First-principles data

Within DFT (PBEsol), Mn_Rh in ScRh₂NiB in P4/mmm, tetragonal (1 in 12) is found to have a N(E) within ~0.4 eV of EF of 0.267 states/eV per atom, a spin polarisation near the Fermi level of -37.57 %, a total spin moment per cell of 1.964 Bohr magnetons and a maximum local spin moment of 1.880 Bohr magnetons.
Within r2SCAN meta-GGA, neutral V_Au in TiAu₂Ga in P4/mmm, tetragonal (32-atom cell) is found to have a N(E) within ~0.4 eV of EF of 0.515 states/eV per atom, a spin polarisation near the Fermi level of 16.46 %, a total spin moment per cell of 8.081 Bohr magnetons and a maximum local spin moment of 0.792 Bohr magnetons.